DFT results

formula	space group	theory	excess enthalpy over a mechanical mixture of Cm Mg3Sc2SiO8 and Cm Mg3Al2SiO8 [meV/atom]
Mg3ScAlSiO8	Cm	r²SCAN	26.21